the gas-phase reaction Mo(CO)5 + SiF(OH)(OSiH3)2 → MoH(OSiF(OSiH3)2)(CO)5 (second reactant: a molecular model of a silanol beside a fluoride; surface modeled: silica) was studied in ωB97X-D3(BJ) (remark: the path may end in a higher isomer of the product), where its zero-point contribution to the reaction enthalpy equals -4.7 kJ/mol.